Simulation summary

1. CdS (P6_3mc), hexagonal wurtzite, shear plane (0001), shear direction [1-100], cell otherwise free to deform: r2SCAN length of the most stretched Cd–S bond at 0% shear strain 2.549 Å, length of the most stretched Cd–S bond at 1.4% shear strain 2.549 Å, length of the most stretched Cd–S bond at 3.5% shear strain 2.550 Å, length of the most stretched Cd–S bond at 7% shear strain 2.552 Å, length of the most stretched Cd–S bond at 10.5% shear strain 2.556 Å, length of the most stretched Cd–S bond at 14% shear strain 2.564 Å